Computed values

r²SCAN on r²SCAN+rVV10 geometries predicts that the reaction Se-Se + HF → Se-F + H-Se of one molecule with one Se-Se bond in amorphous GeSe2 (at one 2.41 Å bond picked for a low transition state and for a low product, with the attacked Se bonded to 1 Ge and 1 Se, and the leaving Se to 1 Ge and 1 Se at an angle of 86° to the bond) (remark: barely checked against measurements; a learned potential made the glass; probably about 0.2 eV too low, to judge by coupled cluster on molecules) has a transition-state energy relative to the gas-phase molecule and pristine glass of 1.01 eV and a barrier height from the molecule's lowest-energy configuration adjacent to the bond of 1.42 eV.
r²SCAN+rVV10 gives a free-standing (010) film of 6 cation layers cut from polar orthorhombic (Pca21) Hf0.5Zr0.5O2 (polar axis c, Hf and Zr in alternate planes, with 2 NH3 taken up on each face per 27 Å² cell) (remark: not checked against measurements) a surface formation energy (mean of both faces, relative to the crystal and free NH3 at 0 K) of 0.49 J/m2, an energy with respect to the bulk monoclinic (P21/c) phase and isolated NH3 at 0 K of 173.9 meV per cation, a bulk energy of the parent phase with respect to monoclinic P21/c bulk of 38.7 meV per cation and an adsorption energy per NH3 relative to the bare film (negative if favorable) of -1.419 eV.